Calculated properties

With GGA-PBEsol, we obtain for Li₂SiO₃ (Cmc2₁, orthorhombic) (-3.6% (001) biaxial strain) a me* of 0.55 m_e.
With GGA-PBEsol, we obtain for BaSc₂ZrO₆ (P4/mmm, tetragonal) a me* of 0.75 m_e.